DFT results

ωB97X-D3(BJ) predicts that the gas-phase reaction Si(CH3)3(OCH3) + Si(O)(OSiH3)3 → Si(CH2)(CH3)2(OCH3) + Si(OH)(OSiH3)3 (second reactant: a molecular model of a non-bridging oxygen, which is an Si-O radical; surface modeled: silica) has an entropy of reaction at 298 K and 1 bar of 4.3 J/(mol K) and a zero-point energy correction to the reaction enthalpy of -4.7 kJ/mol.
ωB97X-D3(BJ) gives the gas-phase silylation MoHCp(CO)3 + SiH4 → Mo(SiH3)Cp(CO)3 + H2 an entropy of reaction at 298 K and 1 bar of -32.8 J/(mol K) and a zero-point energy correction to the reaction enthalpy of -5.6 kJ/mol.
ωB97X-D3(BJ) gives the gas-phase ligand redistribution reaction Si(CH3)3(N(CH3)2) + AlH3 → SiH(CH3)2(N(CH3)2) + AlH2(CH3) an entropy of reaction at 298 K and 1 bar of 33.5 J/(mol K) and a zero-point energy correction to the reaction enthalpy of 2.6 kJ/mol.
ωB97X-D3(BJ) predicts that the gas-phase conversion of VOCl3 to VO(SiH3)Cl2 via silylation by Si2H6 with release of SiH3Cl (remark: a species has a lower, rearranged form) has an entropy of reaction at 298 K and 1 bar of 17.3 J/(mol K) and a zero-point energy correction to the reaction enthalpy of 1.3 kJ/mol.
ωB97X-D3(BJ) gives the gas-phase protolysis Zn(C2H5)2 + HI → Zn(C2H5)I + C2H6 an entropy of reaction at 298 K and 1 bar of -4.8 J/(mol K) and a zero-point energy correction to the reaction enthalpy of 15.5 kJ/mol.
ωB97X-D3(BJ) predicts that the metathesis reaction RuOF4 + Si2H6 → RuH(O)F3 + SiH3SiH2F in the gas phase (remark: a species has a lower, rearranged form) has an entropy of reaction at 298 K and 1 bar of 32.2 J/(mol K) and a zero-point energy correction to the reaction enthalpy of 2.8 kJ/mol.
ωB97X-D3(BJ) gives the gas-phase reaction Al(CH3)3 + SiH3OSiOSiH3 → Al(Si(CH3)(OSiH3)2)(CH3)2 (second reactant: a molecular model of a twofold Si, which is a silylene; surface modeled: silica) (remark: the new group bends back onto the metal, which a surface may not allow) an entropy of reaction at 298 K and 1 bar of -186.7 J/(mol K) and a zero-point energy correction to the reaction enthalpy of 11.6 kJ/mol.
ωB97X-D3(BJ) (ωB97X-V for some structures) gives the gas-phase reaction Ru(C6H6) + Si(OH)(NH2)3 → RuH(OSi(NH2)3)(C6H6) (second reactant: a molecular model of a silanol on nitride; surface modeled: silicon nitride) an entropy of reaction at 298 K and 1 bar of -183.2 J/(mol K) and a zero-point energy correction to the reaction enthalpy of 1.7 kJ/mol.
ωB97X-D3(BJ) predicts that the gas-phase reaction Hf(CH3O)(MeCp)2(CH3) + SiH3OH → Hf(OSiH3)(MeCp)2(CH3) + CH3OH (second reactant: a molecular model of a lone silanol, in its smallest model; surface modeled: silica) has an entropy of reaction at 298 K and 1 bar of -9.1 J/(mol K) and a zero-point energy correction to the reaction enthalpy of 2.9 kJ/mol.
ωB97X-D3(BJ) predicts that the gas-phase silylation InCl3 + SiH4 → In(SiH3)Cl2 + HCl has an entropy of reaction at 298 K and 1 bar of 20.6 J/(mol K) and a zero-point energy correction to the reaction enthalpy of -2.6 kJ/mol.
ωB97X-D3(BJ) predicts that the metathesis reaction TiI4 + BH3 → TiHI3 + BH2I in the gas phase has an entropy of reaction at 298 K and 1 bar of 40.7 J/(mol K) and a zero-point energy correction to the reaction enthalpy of -1.5 kJ/mol.
ωB97X-D3(BJ) gives the gas-phase ligand exchange SiH2I2 + AlCl3 → SiHClI2 + AlHCl2 an entropy of reaction at 298 K and 1 bar of 11.6 J/(mol K) and a zero-point energy correction to the reaction enthalpy of -3.3 kJ/mol.
ωB97X-D3(BJ) gives the gas-phase oxidative addition Mo(CH2CHCH2)Cp(CO) + CH3OH → MoH(CH2CHCH2)(CH3O)Cp(CO) an entropy of reaction at 298 K and 1 bar of -185.9 J/(mol K) and a zero-point energy correction to the reaction enthalpy of 2.5 kJ/mol.
ωB97X-D3(BJ) predicts that the gas-phase ligand exchange Al(C2H5)3 + AlH3 → AlH(C2H5)2 + AlH2(C2H5) has an entropy of reaction at 298 K and 1 bar of 34.2 J/(mol K) and a zero-point energy correction to the reaction enthalpy of 2.3 kJ/mol.
ωB97X-D3(BJ) predicts that ligand exchange between PtCl2(CO)2 and SiH3N(CH3)2 to give Pt(N(CH3)2)Cl(CO)2 and SiH3Cl in the gas phase has an entropy of reaction at 298 K and 1 bar of -17.5 J/(mol K) and a zero-point energy correction to the reaction enthalpy of -1.5 kJ/mol.
ωB97X-D3(BJ) gives the gas-phase conversion of Ru(trimethylenemethane)(CO)2 to Ru(SiH3)2(trimethylenemethane)(CO)2 by oxidative addition of Si2H6 (tmm: trimethylenemethane) (remark: the bond is only partly broken in the product) an entropy of reaction at 298 K and 1 bar of -183.8 J/(mol K) and a zero-point energy correction to the reaction enthalpy of 14.2 kJ/mol.
ωB97X-D3(BJ) gives the gas-phase reaction Hf(CH3)2Cp2 + SiF(OH)(OSiH3)2 → Hf(OSiF(OSiH3)2)(CH3)2Cp + CpH (second reactant: a molecular model of a silanol beside a fluoride; surface modeled: silica) an entropy of reaction at 298 K and 1 bar of 3.3 J/(mol K) and a zero-point energy correction to the reaction enthalpy of -7.0 kJ/mol.
ωB97X-D3(BJ) predicts that the gas-phase ligand exchange In(CH3)3 + SiH3N(CH3)2 → In(N(CH3)2)(CH3)2 + SiH3CH3 has an entropy of reaction at 298 K and 1 bar of -31.2 J/(mol K) and a zero-point energy correction to the reaction enthalpy of 1.7 kJ/mol.
ωB97X-D3(BJ) gives the gas-phase oxidative addition Ru(chd)(CO)2 + NH3 → RuH(NH2)(chd)(CO)2 (chd: 1,3-cyclohexadiene) an entropy of reaction at 298 K and 1 bar of -145.6 J/(mol K) and a zero-point energy correction to the reaction enthalpy of 1.8 kJ/mol.
ωB97X-D3(BJ) gives the gas-phase reaction Al(CH3)3 + SiH3NHSiH3 → Al(N(SiH3)2)(CH3)2 + CH4 (second reactant: a molecular model of an imide bridge; surface modeled: silicon nitride) an entropy of reaction at 298 K and 1 bar of -38.6 J/(mol K) and a zero-point energy correction to the reaction enthalpy of 3.7 kJ/mol.
ωB97X-D3(BJ) gives the gas-phase ligand exchange MoCl4 + Zn(C2H5)2 → Mo(C2H5)Cl3 + Zn(C2H5)Cl an entropy of reaction at 298 K and 1 bar of 11.8 J/(mol K) and a zero-point energy correction to the reaction enthalpy of 0.4 kJ/mol.
ωB97X-D3(BJ) gives the gas-phase oxidative addition Ru(dmbd)(CO)2 + SiH4 → RuH(SiH3)(dmbd)(CO)2 (dmbd: 2,3-dimethylbutadiene) (remark: the bond is only partly broken in the product) an entropy of reaction at 298 K and 1 bar of -162.1 J/(mol K) and a zero-point energy correction to the reaction enthalpy of 10.5 kJ/mol.
ωB97X-D3(BJ) gives the gas-phase reaction Ru(chd)(CO)2 + Si(NH2)4 → RuH(NHSi(NH2)3)(chd)(CO)2 (second reactant: a molecular model of an amino group; surface modeled: silicon nitride; chd: 1,3-cyclohexadiene) (remark: a species has a lower, rearranged form; the path may end in a higher isomer of the product) an entropy of reaction at 298 K and 1 bar of -183.4 J/(mol K) and a zero-point energy correction to the reaction enthalpy of -2.2 kJ/mol.
ωB97X-D3(BJ) gives the gas-phase ligand exchange MoCl4 + SiH3N(CH3)2 → Mo(N(CH3)2)Cl3 + SiH3Cl an entropy of reaction at 298 K and 1 bar of 2.4 J/(mol K) and a zero-point energy correction to the reaction enthalpy of -0.8 kJ/mol.